First-principles data

* α-cristobalite SiO2(101) with 4.9 OCH3 per nm², reacted InMe3 (split into C2H6In (on O) and C2H6 (with CH3 from the slab, with no bond to the surface)), coverage 0.61 per nm²: r2SCAN on r2SCAN+rVV10 geometries (remark: other products may be lower) ΔE_vac relative to the adsorbate-free surface 0.01 eV
* hydroxyl-covered monoclinic HfO2(-111) with OH densities of 2.3 nm⁻² (terminal) and 2.3 nm⁻² (bridging), intact adsorbed Hf(OiPr)4, surface coverage 0.57 nm⁻²: r2SCAN on r2SCAN+rVV10 geometries ΔE_vac relative to the adsorbate-free surface -0.50 eV